First-principles data

At the PBEsol ΔSCF on r2SCAN+rVV10 geometries level, a surface O atom (bonded to Zn and 2 Ga, and to Hf of the adsorbate; 0.6 Å below the adsorbate-free surface's top heavy atom) beside the adsorbed product of the step O-H* + O-Hf(NEtMe)3* → (O)2Hf(NEtMe)2* + HNEtMe (earlier: Hf(NEtMe)4 binds at O-H and loses NEtMe as HNEtMe) on amorphous InGaZnO4 with 6.9 OH per nm² (coverage 0.86 per nm²) (remark: its lab check passed, but had no case like this; one small patch, and a learned potential made the glass; the surface is metastable, as it has a lower form; the product may have lower forms) shows a core-level O 1s binding energy (from the vacuum level of the adsorbate-free surface, calibrated to one measured line) of 535.61 eV and a core-level O 1s binding-energy shift (relative to the substrate's own line) of 0.96 eV. At the r2SCAN+rVV10//rev-vdW-DF2 level, MoBr4* → MoBr3* + Br* on Si-terminated Mo3Si(110) with 8.9 Si/nm² preadsorbed (1.35 nm² cell) (remark: the same calculation in rev-vdW-DF2 missed its lab check on clean surfaces' barriers; an adsorbed state may be short-lived; the saddle has no imaginary mode on a rigid slab) shows an activation barrier from the adsorbed reactant of 0.03 eV. At the DD-r2SCAN level, sodium substituting for gallium in monoclinic Ga2O3 (on the Ga site with 6 O neighbours at a mean 2.00 Å, net spin 2 μB at charge +2 and 1 μB at charge +1) (remark: the host also self-traps holes; such barriers missed their lab check, and real ones can be far lower) shows a Marcus capture barrier (hole capture at charge +1) of 0.00 eV. At the r2SCAN+rVV10//rev-vdW-DF2 level, the reaction Ru(CH3)F4* → RuF4* + CH3* on Al/Ru-terminated RuAl(110) (remark: the same calculation in rev-vdW-DF2 missed its lab check; the barrier may be far too high, as the top wasn't joined to the reactant; no saddle, as the path falls straight to the products; the slab's lower magnetic state isn't used) shows an energy of the proposed path's top above the adsorbed reactant of 0.39 eV. At the HSE06 on r2SCAN+rVV10 geometries level, GaN in the flat-layer P6_3/mmc-type hexagonal structure (planarity imposed), with Mg on 16.7% and Zr on 16.7% of cation sites (clamped to the wurtzite phase's (0001) plane at -2% biaxial strain, one quasi-random Ga32Mg8Zr8N48 cell) (remark: this method missed its lab check) shows a computed band gap (counting any defect levels) of 2.75 eV. At the r2SCAN+rVV10 on rescaled rev-vdW-DF2 geometries level, atomic C on the TiN(100) surface (1.4 C atoms/nm², most stable site) (remark: the same calculation in rev-vdW-DF2 missed its lab check on pure metals; run without spin, though it may be magnetic) shows an adsorption energy (C taken from gaseous CH4 minus 2 H2, negative if exothermic) of 3.53 eV. At the rev-vdW-DF2 level, the band of the Si-H stretch of SiH3 bonded to Ge (one mode per cell) at the reacting site after the step Si2H6(g) → SiH3* + SiH3* (at two bonded surface atoms (bare Si and bare Ge)) on Si(110) surface with all other sites capped by H (1.3 nm² cell) (remark: the product may have lower forms) shows a mean length of the stretching bonds of 1.490 Å. At the vdW-DF2 level, the WF6 adsorption complex on clean Au(111) (coverage 0.86 per nm², intact) (remark: the same calculation in r2SCAN+rVV10 missed its lab check; the real surface's reconstruction is left out) shows an adsorption energy (negative if bound) of -0.33 eV. According to r2SCAN+rVV10, InMe3 adsorbed on 4H-SiC(000-1), with one H on each top C atom (coverage 1.02 per nm², intact) has a shortest nonbonded distance from adsorbate In to surface H of 2.92 Å. According to PBEsol on HSE06 geometries, Ag on Zn's site next to Na on Zn's site in wurtzite ZnO [P63mc] (charge -1, spin 1/2, about Cs symmetry, nucleus: Zn with 4 O at 1.92 to 1.98 Å, 3.11 Å from the atom with the most spin, mean of 2 alike) (remark: sensitive to the k-mesh; the isotropic part lacks core polarization) has an isotropic ⁶⁷Zn hyperfine coupling a of -2.79 MHz and an axial ⁶⁷Zn hyperfine coupling b (A∥ = a + 2b) of -0.95 MHz. At the r2SCAN level, an O atom (neighbours Zn at 1.97 Å (which has 4 O), In at 2.09 Å (4 O), In at 2.16 Å (6 O), Zn at 2.23 Å (4 O); 2.84 Å from the defect) at an O vacancy (charge 0; the missing O was bonded to 3 In; nearest metals In at 2.0 Å, In at 2.3 Å, In at 2.6 Å, Zn at 3.2 Å and Zn at 3.3 Å) in non-crystalline In-Zn oxide of metal composition In:Zn = 1:1 (remark: such values missed their lab check; a learned potential made the glass; it may ionize in a larger cell) shows a quadrupole coupling C_Q of ¹⁷O of 3.14 MHz and a field-gradient asymmetry η of 0.70. At the r2SCAN ΔSCF on r2SCAN+rVV10 geometries level, a surface Hf atom (bonded to 6 O; 1.7 Å below the adsorbate-free surface's top heavy atom) beside intact adsorbed Cl2 on aminated (001) surface of monoclinic HfO2 with 3.8 bridging NH2 and 3.8 bridging OH groups per nm² (coverage 0.95 per nm²) (remark: its lab check passed, but had no case like this; the surface is metastable, as it has a lower form; at best metastable, as a reacted form is lower; a bond of the surface opens; less sure for a transition metal in a compound) shows a core-level Hf 4f7/2 binding-energy shift (relative to the substrate's own line) of 0.08 eV, an initial-state part of the Hf 4f7/2 shift (relative to the substrate's own line) of -0.05 eV and a final-state (screening) part of the Hf 4f7/2 shift (relative to the substrate's own line) of 0.13 eV. At the PBEsol level, AlAs [F-43m] (under a constant hydrostatic pressure of 8 GPa, in shear on (111) along [11-2], other stresses relaxed, stress and strain counted from the hydrostatic state) shows a true shear stress (at 1.4% shear strain) of 0.42 GPa, a true shear stress (at 3.5% shear strain) of 0.96 GPa, a true shear stress (at 7% shear strain) of 1.73 GPa, a true shear stress (at 10.5% shear strain) of 2.34 GPa, a true shear stress (at 14% shear strain) of 2.78 GPa and a true shear stress (at 17.5% shear strain) of 3.08 GPa. At the ωB97M-V//ωB97X-D3(BJ) level, the gas-phase dissociation MnCp(CO)2(NCMe)⁺ → MnCp(CO)(NCMe) + CO⁺ (NCMe: acetonitrile) (remark: not checked against measurements; the double hybrid and the other functionals disagree; a ground state's spin is unsure) shows a dissociation energy at 0 K of 9.70 eV. At the HSE06 level, a complex of yttrium substituting for zirconium and an interstitial hydrogen atom in monoclinic ZrO2 (charge -1, spin 1/2, about C1 symmetry, nucleus: Zr with 7 O at 2.05 to 2.29 Å, 5.7 Å from the atom with the most spin) (remark: hardly checked against measurements for such a metal; this charge is never the stable one; much of the isotropic part may be the PAW potential's error; the isotropic part is numerically unsure by about 3 MHz; the orbital term is left out, and may be large; the isotropic part lacks core polarization) shows an isotropic ⁹¹Zr hyperfine coupling a of -6.00 MHz. At the optB88-vdW//rev-vdW-DF2 level, the surface reaction AlCl2* → AlCl* + Cl* over η2-CuAl(001) (Al/Cu termination, b < c < a setting) (remark: this method puts whole depositions too far uphill) shows a reaction energy (each species adsorbed separately) of -0.07 eV.